| compound | symmetry | system | experiment | functional | remark | result |
|---|---|---|---|---|---|---|
| MgGa2SnAs4 | No. 121 | - | - | r2SCAN+rVV10 | - | single-axis rms displacement u_rms (Mg, 0 K) 0.059 Å; single-axis rms displacement u_rms (Ga, 0 K) 0.045 Å; single-axis rms displacement u_rms (Sn, 0 K) 0.039 Å; single-axis rms displacement u_rms (As, 0 K) 0.042 Å |
| SrTiSiO5 | C2/c | Ti vacancy | - | r2SCAN with HSE06 band edges | further charges may be stable | (0/+) defect level above the top of the valence band 2.06 eV; (0/+) defect level below the bottom of the conduction band 2.46 eV |
| IrAt3 | No. 12 | 193Ir Mössbauer resonance | - | r2SCAN+rVV10 | - | ΔEQ(Ir) 0.58 mm/s; EFG Vzz (Ir) 3.75 ×10²¹ V/m²; EFG asymmetry (Ir) 0.08 |
| SrMg2Au2Zn2 | No. 166 | 197Au Mössbauer resonance | - | r²SCAN | - | ΔEQ(Au) 2.54 mm/s; EFG Vzz (Au) 24.0 ×10²¹ V/m²; EFG asymmetry (Au) 0.00 |
| zircon-type ScVO4 | I41/amd | Si on V's site, in the growth that favours it most | - | r2SCAN with HSE06 band edges | further charges may be stable | formation energy (charge +1, Fermi level at VBM) 2.45 eV; formation energy (charge 0, Fermi level at VBM) 1.97 eV; formation energy (charge -1, Fermi level at VBM) 3.03 eV |
| Sr4AuN | No. 88 | 197Au Mössbauer resonance | - | r²SCAN | - | ΔEQ(Au) 0.91 mm/s; EFG Vzz (Au) 8.61 ×10²¹ V/m²; EFG asymmetry (Au) 0.00 |
| BeGeAsP | No. 9 | - | - | r²SCAN | - | αe 0.107; polaron binding energy for electrons 4.6 meV; effective mass of the electron polaron 0.38 m_0; hole polaron effective mass 0.31 m_0 |
| Y2RhIrGa | No. 44 | 193Ir Mössbauer resonance | - | r²SCAN | - | ΔEQ(Ir) -5.96 mm/s; EFG Vzz (Ir) -34.6 ×10²¹ V/m²; EFG asymmetry (Ir) 0.87 |
| Bi3InTe6 | No. 160 | free carriers (electrons) | - | HSE06+SOC | - | Seebeck coefficient α for a doping density of 1e+18/cm³ at 900 K -57 uV/K |
| α-FeP4 | No. 14 | - | band gap = 0.32 eV (monoclinic, 300 K, thermal gap, twice the resistivity activation energy, resistivity vs temperature) | GW (G₀W₀@r2SCAN) | - | calculated lowest direct bandgap 1.37 eV |
| TaVNiPt | No. 47 | - | - | r²SCAN | - | EFG Vzz (Pt) -13.6 ×10²¹ V/m²; EFG asymmetry (Pt) 0.23 |
| ScNiIr2 | No. 123 | - | - | r²SCAN | - | EFG Vzz (Ir) 10.1 ×10²¹ V/m²; EFG asymmetry (Ir) 0.92; absolute value of the nuclear quadrupole coupling constant of iridium 200 MHz; highest zero-field quadrupole resonance frequency of the Ir nuclei 113 MHz |
| HfCo4Zn8 | No. 139 | - | - | r2SCAN+SOC | - | magneto-crystalline anisotropy energy density K_MCA 0.50 MJ/m³; E_MCA 0.14 meV per magnetic atom; anisotropy field 3.3 T; dimensionless magnetic hardness (κ) 2.06; upper limit of the energy product 29 kJ/m³ |
| SnO(SO4) | No. 15 | at T = 300 K | - | r²SCAN | - | median vg (heat carriers, lowest-κ direction) 1.7 km s⁻¹; median τ of heat-carrying phonons along the direction of lowest κ 5.2 ps |
| amorphous Ga19S81 | - | - | - | r²SCAN | - | static relative permittivity 6.433 |
| Ti5TaIn2 | No. 139 | - | - | r2SCAN+SOC | - | orbital moment of Ta for c-axis magnetisation -0.009 Bohr magnetons |
| Na4Al3Si3O12Cl | No. 218 | - | - | r²SCAN | - | Fröhlich electron-phonon coupling parameter for holes 10.7 |
| MgFe4P12O36 | No. 1 | - | - | r2SCAN+U | - | elastic constant C66 44.6 GPa; elastic constant C16 0.8 GPa |
| MgCd3O4 | No. 215 | magnesium-on-cadmium antisite defect (Mg_Cd), defect formation energy minimized over growth conditions | - | r2SCAN with HSE06 band edges | - | formation energy with the Fermi level at midgap 0.20 eV |
| TaAuZn2 | No. 123 | 197Au Mössbauer resonance | - | r²SCAN | - | ΔEQ(Au) 0.80 mm/s; EFG Vzz (Au) 7.58 ×10²¹ V/m²; EFG asymmetry (Au) 0.00 |
| MnNi5Te | No. 123 | - | - | r2SCAN+SOC | - | orbital moment of Mn for c-axis magnetisation 0.013 Bohr magnetons; orbital magnetic moment of manganese with spins along the a axis 0.010 Bohr magnetons |
| rhombohedral LaAlO3 | No. 167 | magnesium-strontium pair (Mg_Al–Sr_La) | - | PBE0 | a level of Mg_Al–Sr_La may be missing | (2-/0) defect level above the top of the valence band 0.93 eV |
| CoP3 | Im-3 | S on P's site | - | HSE06 | - | (-/0) defect level above the top of the valence band 0.00 eV; (-/0) defect level below the bottom of the conduction band 0.19 eV |
| α-PbO2-type SnO2 | No. 60 | hole-type charge carriers | - | HSE06+SOC | - | Seebeck coefficient α for a doping density of 1e+18/cm³ at 600 K 902 uV/K; Seebeck coefficient α for a doping density of 1e+19/cm³ at 600 K 703 uV/K; Seebeck coefficient α for a doping density of 1e+20/cm³ at 600 K 505 uV/K; Seebeck coefficient α for a doping density of 1e+21/cm³ at 600 K 308 uV/K |
| ReP3 | Pnma | - | - | HSE06+SOC | - | relaxation-time-normalized electrical conductivity of the undoped crystal parallel to the a axis at 300 K 0.0010 ×10¹⁸ per Ω m s; relaxation-time-normalized electrical conductivity of the undoped crystal parallel to the a axis at 600 K 0.11 ×10¹⁸ per Ω m s; relaxation-time-normalized electrical conductivity of the undoped crystal parallel to the a axis at 900 K 0.59 ×10¹⁸ per Ω m s; relaxation-time-normalized electrical conductivity of the undoped crystal parallel to the b axis at 300 K 0.00027 ×10¹⁸ per Ω m s; relaxation-time-normalized electrical conductivity of the undoped crystal parallel to the b axis at 600 K 0.041 ×10¹⁸ per Ω m s; relaxation-time-normalized electrical conductivity of the undoped crystal parallel to the b axis at 900 K 0.41 ×10¹⁸ per Ω m s |
| Zn2Si2As3P | No. 5 | - | - | r²SCAN | - | hole polaron effective mass 0.32 m_0 |
| SmZn | Pm-3m | - | - | r²SCAN | - | energy above hull (E_hull) 0.0 meV atom⁻¹ |
| Ba3AlSb3 | No. 64 | free carriers (electrons) | - | r2SCAN+SOC | The undoped crystal's own electrons and holes change the coefficient by 10 μV/K or more up to 10¹⁸ per cm³ at 600 K and up to 10¹⁹ at 900 K, and the second set's often at heavier doping and lower temperature too. Those values hang on the gap, and on giving electrons and holes the same relaxation time. r2SCAN usually makes a gap too narrow. HSE06 gives these bands a gap of 0.80 eV | Seebeck coefficient α for a doping density of 1e+21/cm³ at 600 K -61 uV/K |
| MoNiP2 | No. 194 | free carriers (electrons) | - | r2SCAN+SOC | The undoped crystal's own electrons and holes change the coefficient by 10 μV/K or more up to 10²¹ per cm³ at 300 K, up to 10²¹ at 600 K and up to 10²¹ at 900 K, and the second set's often at heavier doping and lower temperature too. Those values hang on the overlap, and on giving electrons and holes the same relaxation time. r2SCAN can close a real gap. HSE06 gives these bands no gap | highest power factor normalised by the relaxation time at 600 K 0.89 ×10¹⁰ W/(m K² s); highest power factor normalised by the relaxation time at 900 K 2.1 ×10¹⁰ W/(m K² s) |
| LiEuPS4 | No. 142 | - | - | r2SCAN+U | - | Curie-Weiss temperature θCW -0.91 K |
| KPO3 | P21/c | S on O's site, site 4e at 0.27 0.55 0.03, in the growth that favours it most | - | r2SCAN with HSE06 band edges | further charges may be stable | formation energy with the Fermi level at midgap 0.21 eV |
| SiSe2 | No. 14 | - | - | r2SCAN+rVV10 and r2SCAN | - | effective mass of the electron polaron 1.6 m_0; Fröhlich electron-phonon coupling parameter for holes 1.38; hole polaron binding energy 64 meV; hole polaron effective mass 5.6 m_0 |